First-principles data

We ran GGA-PBEsol on the band of the O-H stretch of hydrogen-bonded OH bonded to Si (the higher in wavenumber of 2 such; 2 modes per cell) at the reacting site after the step O-H* + SiMe3Cl → O-SiMe3* + HCl on a-SiO2 terminated by OH at an areal density of 4.1 nm⁻² (A_cell = 1.5 nm²) (remark: such values missed their lab check in r2SCAN+rVV10; one small patch, and a learned potential made the glass; the product may have lower forms) and found that its intensity-weighted mean harmonic frequency is 3354 1/cm.
When the (Se(Si) + H(i)) complex in diamond cubic elemental silicon [Fd-3m] (charge 0, C3v symmetry, local vibrational mode: the highest of 2, mainly a stretch of Si-H) is calculated with HSE06 at r2SCAN's lattice, the harmonic vibrational frequency (64-site supercell, single k-point) is 1928 1/cm.